compound  symmetry  case  theory  remark  surface energy [J/m^2]
Nb3RuPtB4  Pmmn  (107) surface  GGA-PBEsol  -  2.68
GdMoN3(010) surface  C2/c  -  r²SCAN  -  1.08
CsCdZn3Ga3Al2Te3Se9  P1  (1-43) surface  r2SCAN+rVV10  -  0.58
Ta2NbO3(100) surface  P4/mmm  -  r²SCAN  -  1.75
CsTaTeO6(013) surface  Imma  -  r²SCAN  may be polar  1.19
AsSBr(10-1) surface  P2_1/c  -  r2SCAN+rVV10  -  0.17
Mg5InRhSn11O30(001) surface  Cm  -  r²SCAN  may be polar  1.23
BaCuSF  P4/nmm  (112) surface  r²SCAN  -  0.52